We ran DFT (LDA) on MoWN2 in P3m1, no. 156 (biaxially strained by +0.5% in the (0001) plane) and found that its strain perpendicular to the (0001) plane is -0.282 %.
When rock-salt PbSe in Fm-3m is calculated with DFT-r2SCAN, the calculated minimum direct band gap is 0.663 eV. In the lab, it shows a smallest direct gap of 0.29 eV (rocksalt, 300 K, direct).
We ran DFT (LDA) on Sn2Si3Ge5 in Imm2, no. 44 and found that its K0 is 72 GPa.
When Zr2AlKO6 in Amm2, no. 38 is calculated with DFT-PBEsol, the calculated minimum direct band gap is 3.582 eV.
When Mo2SeTe3 in P-3m1 (P-3m1 order with 20% unlike pairs) is calculated with DFT (LDA) (remark: doubtful), the directional harmonic mean hole mass ⟨1/mh*⟩⁻¹ is 1.930 m₀.
We ran DFT-PBEsol on LuLaRu6Sn4 in P6/mmm (at 3 GPa) and found that its magnetic moment is 0.10 μ_B/atom.
We ran DFT-PBEsol on NbNO in C2/m, no. 12 and found that its formation enthalpy is -1.84 eV atom⁻¹.
We ran MACE-MPA-0 (machine-learned potential) on PbMg4P2Sb2 in P4/mmm, no. 123 and found that its formation enthalpy is -0.24 eV atom⁻¹.
We ran DFT-HSE06 on lead zirconate (PbZrO3) in Amm2, no. 38 and found that its calculated VBM–CBM gap is 3.70 eV.
When Ca2LaNbO6 in Pmm2 is calculated with DFT-PBEsol, the average electron effective mass is 0.63 m₀.
When GaIn4P5 in Imm2, no. 44 (uniaxially strained by -3.6% along [001]) is calculated with HSE06@PBE, the calculated minimum direct band gap is 1.349 eV. Measurements on unstrained Ga0.2In0.8P (alloy, F-43m) find a band gap of 1.54 eV (single crystal, 300 K, direct, absorption).
When B2 NiAl in Pm-3m (+1.5% biaxial strain in the (001) plane, other dimensions held) is calculated with DFT-PBEsol (remark: without LO-TO splitting), the highest Γ-point phonon frequency is 286 cm⁻¹.